DFT results

When Cu2CdSnSeTe3 (Ama2) is calculated with r²SCAN, the total energy with respect to the Cm-ordered phase is 6.257 meV/atom.

When the Ir-Co-In compound IrCoIn2 (P4/mmm, no. 123) is calculated with r²SCAN, the atomic volume is 16.1 Å³ per atom.

We ran PET-OMat-S (machine-learned potential) on the Ba-Pd-Li-Ga compound Ba2PdLi3Ga4 (P-4m2, no. 115) and found that its lowest zone-center optical phonon frequency (negative if imaginary) is -34.72 1/cm.

We ran LDA on InAlO3 (R3c) and found that its direction-averaged hole mass m_h (harmonic mean) is 2.633 m_0.

We ran r²SCAN on NiCuAl3 (Imm2) and found that its density of states within about 0.2 eV of the Fermi energy is 0.266 states/eV per atom.

We ran HSE06 on Rb2SiSb2 (Ibam, no. 72) (biaxial ε_∥ = +0.5%, (010) plane) and found that its computed electronic band gap is 1.18 eV.

When the sodium gold zirconium telluride NaAu3ZrTe4 (P-42m, no. 111) is calculated with DD-r²SCANH, the computed electronic band gap is 1.32 eV.

We ran LDA+U on RbH3Cu2S2O10 (C2/m, no. 12) (remark: not the ground state) and found that its largest single-site spin moment (m_max) is 0.681 μB.

We ran r²SCAN on the W-Mo compound WMo (Cmm2, no. 35) (biaxial ε_∥ = +3%, (001) plane) and found that its density of states within about 0.2 eV of the Fermi energy is 0.500 states/eV per atom, its elastic strain energy is 39.99 meV/atom and its direction-averaged in-plane stress σ_ip (positive for tension) is 13.20 GPa.

We ran r²SCAN+D4 on C10H24Cu2N4O8 (P-1, no. 2) (remark: not the ground state; doubtful) and found that its direction-averaged hole mass m_h (harmonic mean) is 3.517 m_0.

We ran M11 on In5AlAs4Sb2 (Pmm2, no. 25) (shear strain of +3.6% between the [010] and [100] directions) and found that its computed electronic band gap is 4.34 eV.

When B3N (Cmmm, no. 65) is calculated with LAK (remark: doubtful: it includes the strain energy of another functional's geometry), the E_form is 0.49 eV/atom.

We ran r²SCAN on the indium gallium aluminum antimonide In2GaAlSb4 (Amm2, no. 38) (biaxial ε_∥ = -0.5%, (001) plane) and found that its unit-cell parameter a is 4.474 Å, its lattice parameter b is 8.938 Å, its c lattice constant is 12.77 Å, its crystal density is 5.290 g/cm³, its ⟨d_NN⟩ is 2.714 Å and its min. Sb–1NN distance is 2.678 Å.

We ran PBEsol+DMFT on L12 TiPt3 (Pm-3m, no. 221) (uniaxially strained by -1% along [001]) and found that its highest long-lived on-site d-electron moment in the paramagnetic (PM) phase is 0.092 μB, its largest instantaneous d-electron local moment is 1.553 μB and its ratio of the quasiparticle effective mass to the band mass is 1.080.

We ran r²SCAN on the Rh-Ni-Cu-Pt compound RhNiCuPt2 (P3m1, no. 156) (external pressure of 3 GPa) and found that its net spin moment is 0.58 μB/atom.

We ran HSE06 on the Fe-Mn-Pt-Au compound Fe3Mn2Pt4Au3 (P2/m, no. 10) (constrained to the Fe3Mn2Pt4Ni3 lattice) and found that its density of states within about 0.4 eV of the Fermi energy is 0.261 states/eV per atom, its spin polarisation in the vicinity of the Fermi level is -32.97 % and its largest single-site spin moment (m_max) is 4.044 μB.